{"compound": "ordered Si0.5Ge0.5", "space_group": "R3m", "system": "+0.5% (0001) biaxial strain", "method": "PET-MAD-S 1.6 (machine-learned potential)", "energy relative to the unstrained cell [meV/atom]": 0.557, "mean in-plane stress, positive in tension [GPa]": 0.849}
{"compound": "ScIn3Al2N6", "space_group": "P3m1", "system": "+4.5% [0001] uniaxial strain, lateral dimensions fixed", "method": "PET-OMAD-S (machine-learned potential)", "energy relative to the unstrained cell [meV/atom]": 22.09, "uniaxial stress, positive in tension [GPa]": 11.32}
{"compound": "Fe7PtPd6", "space_group": "P4/mmm", "system": "+1.5% biaxial strain in the (001) plane", "method": "EAM (force field)", "energy relative to the unstrained cell [meV/atom]": 2.009, "mean in-plane stress, positive in tension [GPa]": 1.454}
{"compound": "FeZnSSe", "space_group": "Cm", "system": "+0.8% biaxial strain in the (001) plane", "method": "CHGNet 0.3.0 (machine-learned potential)", "remark": "doubtful", "energy relative to the unstrained cell [meV/atom]": 0.253, "mean in-plane stress, positive in tension [GPa]": 0.227}
{"compound": "Ni2Cu3", "space_group": "C2/m", "system": "+2% (001) biaxial strain", "method": "EAM (force field)", "energy relative to the unstrained cell [meV/atom]": 5.567, "mean in-plane stress, positive in tension [GPa]": 3.615}
{"compound": "ScLuO3", "space_group": "P3m1", "system": "+1.2% (0001) biaxial strain", "method": "SevenNet-0 (machine-learned potential)", "energy relative to the unstrained cell [meV/atom]": 2.850, "mean in-plane stress, positive in tension [GPa]": 3.142}
{"compound": "α-quartz SiO2", "space_group": "P3221", "system": "+2% biaxial strain in the (0001) plane, other dimensions held", "method": "non-SCC DFTB (tight binding)", "energy relative to the unstrained cell [meV/atom]": 2.226, "mean in-plane stress, positive in tension [GPa]": 1.400}
{"compound": "WS2", "space_group": "P63/mmc", "system": "+3.6% biaxial strain in the (0001) plane, other dimensions held", "method": "PBE+D3(BJ)", "energy relative to the unstrained cell [meV/atom]": 39.55, "mean in-plane stress, positive in tension [GPa]": 9.561}
{"compound": "ordered Hf0.5Zr0.5S2", "system": "nanosheet, biaxial strain ε_∥ = +0.75%", "method": "PBEsol", "energy relative to the unstrained cell [meV/atom]": 1.224, "mean in-plane stress, positive in tension [N/m]": 0.700}
{"compound": "BiRuO3", "space_group": "R3c", "system": "-1.5% (0001) biaxial strain", "method": "MACE-MPA-0 (machine-learned potential)", "remark": "doubtful: it relaxed to a cell whose proportions differ from the given one's by over 8%", "energy relative to the unstrained cell [meV/atom]": 3.931, "mean in-plane stress, positive in tension [GPa]": -3.190}
{"compound": "GaAl2As3", "space_group": "Imm2", "system": "+2% (001) biaxial strain", "method": "GFN1-xTB (tight binding)", "energy relative to the unstrained cell [meV/atom]": 4.196, "mean in-plane stress, positive in tension [GPa]": 1.449}
{"compound": "LiSbS2", "space_group": "C2/c", "system": "+1.6% uniaxial strain along [010], other dimensions held", "method": "PBEsol", "energy relative to the unstrained cell [meV/atom]": 0.797, "uniaxial stress, positive in tension [GPa]": 0.961}
{"compound": "ordered Si2.5Ge0.5C2", "space_group": "I-4m2", "system": "uniaxial [001] strain of +1%", "method": "MACE-MPA-0 (machine-learned potential)", "energy relative to the unstrained cell [meV/atom]": 0.692, "uniaxial stress, positive in tension [GPa]": 1.814}
{"compound": "ordered In1.5Ga0.5O3", "space_group": "R32", "system": "+1.5% (10-10) biaxial strain", "method": "PBEsol", "energy relative to the unstrained cell [meV/atom]": 3.933, "mean in-plane stress, positive in tension [GPa]": 3.755}
{"compound": "Na2Si2O5", "space_group": "Ccc2", "system": "+1% (001) biaxial strain", "method": "r²SCAN", "energy relative to the unstrained cell [meV/atom]": 1.318, "mean in-plane stress, positive in tension [GPa]": 1.621}
{"compound": "ordered Sn0.5Ge0.25Si0.25", "space_group": "P-4m2", "system": "-1.5% (001) biaxial strain", "method": "PBEsol", "energy relative to the unstrained cell [meV/atom]": 3.874, "mean in-plane stress, positive in tension [GPa]": -1.498}